Simulation summary

RPBE at r2SCAN's lattice run on wurtzite AlN [P6_3mc, hexagonal], B–vacancy complex (B_Al–v_N), charge +3, Cs symmetry finished: mean B–N distance (defect B to 3 N neighbours) = 1.525 angstrom